{"formula": "beta-gallium oxide", "sg": "C2/m, #12", "case": "Be–Li complex (Be_{Ga}–Li_{i}), defect charge 0, Ga site with coordination number 4, local symmetry Cs", "xc": "HSE06 at r²SCAN's lattice", "mean distance from Be to 3 O neighbours (for the defect's Be) [Å]": 1.567, "bond length Li-O (the shortest at the defect) [Å]": 1.780}